Computed values

When Co2FeF6 in P42/mnm (at 300 K) is calculated with r²SCAN+U, the lattice thermal conductivity within one 100 nm grain (a) is 5.7 W/(m K), the lattice thermal conductivity within one 100 nm grain (b) is 5.7 W/(m K) and the lattice thermal conductivity within one 100 nm grain (c) is 7.8 W/(m K).